Calculated properties

Si(100)-(2×1), with one Cl on each dimer atom, one impact of a neutral 5 eV Cl atom, incident along the normal, aimed at a point 0.1 Å from the highest Si atom, on a line that passes 0.75 Å from Cl 1.9 Å above the top and 0.10 Å from Si at the top, slab at 0 K, depths below the host's highest atom, negative above it
functional: r²SCAN molecular dynamics
remark: one trajectory, not a mean
instantaneous penetration depth of the projectile at 88.4 fs: -3.00 Å
instantaneous penetration depth of the projectile at 129.9 fs: -2.91 Å
instantaneous penetration depth of the projectile at 171.9 fs: -3.01 Å
instantaneous penetration depth of the projectile at 213.7 fs: -2.69 Å
instantaneous penetration depth of the projectile at 285.3 fs: -1.88 Å
instantaneous penetration depth of the projectile at 324.3 fs: -1.51 Å

clean (111) surface of platinum, one impact of a neutral 6.8 eV Xe atom, θ_i = 30° from the normal, impact parameters b_1 = 1.34 Å and b_2 = 1.09 Å (both top-layer Pt), T_s = 0 K, depth = 0 at the topmost host atom, negative above
functional: r²SCAN molecular dynamics
remark: one trajectory, not a mean
instantaneous penetration depth of the projectile at 1.3 fs: -4.32 Å
instantaneous penetration depth of the projectile at 24 fs: -3.69 Å
instantaneous penetration depth of the projectile at 44.4 fs: -3.13 Å
instantaneous penetration depth of the projectile at 64.9 fs: -2.57 Å
instantaneous penetration depth of the projectile at 87.4 fs: -2.05 Å
instantaneous penetration depth of the projectile at 93 fs: -1.97 Å

one-layer-thick 2D MoS2, one impact of a neutral 25 eV Ar atom, 0° off normal, aimed 0.1 Å from the center of the most open top-layer hollow, initial line of flight 1.73 and 1.87 Å from two top S atoms, T_sub = 0 K, depth w.r.t. the uppermost host atom (+ below, − above)
functional: r²SCAN molecular dynamics
remark: one trajectory, not a mean
instantaneous penetration depth of the projectile at 80.6 fs: 0.59 Å
instantaneous penetration depth of the projectile at 164.8 fs: 0.62 Å
instantaneous penetration depth of the projectile at 261.8 fs: -0.71 Å
instantaneous penetration depth of the projectile at 307.9 fs: -2.52 Å
instantaneous penetration depth of the projectile at 334.2 fs: -3.72 Å

clean (100) surface of tungsten, one impact of a neutral 15 eV He atom, normal incidence, impact parameters 1.08 Å to top-layer W and 1.44 Å to W at depth 1.5 Å, slab at 0 K, depth measured from the topmost host atom, positive inward
functional: r²SCAN molecular dynamics
remark: one trajectory, not a mean
instantaneous penetration depth of the projectile at 16.4 fs: 0.16 Å
instantaneous penetration depth of the projectile at 19.9 fs: 0.36 Å
instantaneous penetration depth of the projectile at 28.6 fs: -0.15 Å
instantaneous penetration depth of the projectile at 32.7 fs: -0.68 Å
instantaneous penetration depth of the projectile at 41.2 fs: -2.36 Å
instantaneous penetration depth of the projectile at 46.5 fs: -3.50 Å

rearranged form of amorphous SiO2 with F, one impact of a neutral 15 eV Ar atom, incident along the normal, aimed at a point 0.1 Å from the middle of the widest gap between the top atoms, on a line that passes 1.84 Å from F 0.5 Å below the top and 1.56 Å from O 1.2 Å below the top, slab at 0 K, depths below the host's highest atom, negative above it
functional: r²SCAN molecular dynamics
remark: one trajectory, not a mean; a learned potential made the glass
instantaneous penetration depth of the projectile at 1.3 fs: -2.18 Å
instantaneous penetration depth of the projectile at 8.9 fs: -1.53 Å
instantaneous penetration depth of the projectile at 16.6 fs: -0.89 Å
instantaneous penetration depth of the projectile at 24.7 fs: -0.24 Å
instantaneous penetration depth of the projectile at 33.7 fs: 0.38 Å
instantaneous penetration depth of the projectile at 43.4 fs: 0.96 Å

bare monoclinic HfO2(-111), one impact of a neutral 5 eV O atom, incident along the normal, on a line that passes 0.80 Å from O 1.2 Å below the top and 1.59 Å from Hf 1.2 Å below the top, slab at 0 K, depths below the host's highest atom, negative above it
functional: r²SCAN molecular dynamics
remark: one trajectory, not a mean
instantaneous penetration depth of the projectile at 1.2 fs: -2.56 Å
instantaneous penetration depth of the projectile at 9.2 fs: -1.93 Å
instantaneous penetration depth of the projectile at 17.1 fs: -1.30 Å
instantaneous penetration depth of the projectile at 24.8 fs: -0.67 Å
instantaneous penetration depth of the projectile at 32.8 fs: -0.04 Å
instantaneous penetration depth of the projectile at 40.7 fs: 0.46 Å

graphite(0001) slab, one impact of a neutral 30 eV Ar atom, incident along the normal, aimed at a point 0.1 Å from the highest C atom, on a line that passes 0.10 Å from C at the top and 1.36 Å from C at the top, slab at 0 K, depths below the host's highest atom, negative above it
functional: r²SCAN molecular dynamics
remark: one trajectory, not a mean
instantaneous penetration depth of the projectile at 1.1 fs: -3.42 Å
instantaneous penetration depth of the projectile at 6.5 fs: -2.77 Å
instantaneous penetration depth of the projectile at 12 fs: -2.12 Å
instantaneous penetration depth of the projectile at 17.9 fs: -1.48 Å
instantaneous penetration depth of the projectile at 22.5 fs: -1.11 Å
instantaneous penetration depth of the projectile at 29.4 fs: -0.79 Å

clean (111) surface of copper, one impact of a neutral 15 eV Ar atom, 0° off normal, aimed 0.1 Å from the center of the most open top-layer hollow, initial line of flight 1.36 and 1.47 Å from two top Cu atoms, T_sub = 0 K, depth w.r.t. the uppermost host atom (+ below, − above)
functional: r²SCAN molecular dynamics
remark: one trajectory, not a mean
instantaneous penetration depth of the projectile at 1.3 fs: -3.74 Å
instantaneous penetration depth of the projectile at 8.9 fs: -3.09 Å
instantaneous penetration depth of the projectile at 16.6 fs: -2.44 Å
instantaneous penetration depth of the projectile at 24.5 fs: -1.79 Å
instantaneous penetration depth of the projectile at 33.3 fs: -1.16 Å
instantaneous penetration depth of the projectile at 37.8 fs: -0.92 Å

clean (110) surface of molybdenum, one impact of a neutral 15 eV Ar atom, normal incidence, impact parameters 0.87 Å to top-layer Mo and 0.84 Å to Mo at depth 2.1 Å, slab at 0 K, depth measured from the topmost host atom, positive inward
functional: r²SCAN molecular dynamics
remark: one trajectory, not a mean
instantaneous penetration depth of the projectile at 49.4 fs: -1.27 Å
instantaneous penetration depth of the projectile at 63.6 fs: -1.57 Å
instantaneous penetration depth of the projectile at 76.3 fs: -2.04 Å
instantaneous penetration depth of the projectile at 88.3 fs: -2.54 Å
instantaneous penetration depth of the projectile at 111.8 fs: -3.57 Å
instantaneous penetration depth of the projectile at 123.4 fs: -4.09 Å